Simulation summary

monoclinic HfO2, tantalum interstitial (Ta_i), charge 0, spin 1/2, about C1 symmetry, nucleus: Hf with 7 O at 2.04 to 2.26 Å, 3.78 Å from the atom with the most spin
functional: HSE06
remark: hardly checked against measurements for such a metal; the orbital term is left out, and may be large; the isotropic part lacks core polarization
¹⁷⁷Hf Fermi contact hyperfine interaction: 9.54 MHz
axial hyperfine constant b of hafnium-177 with A∥ = a + 2b: 0.33 MHz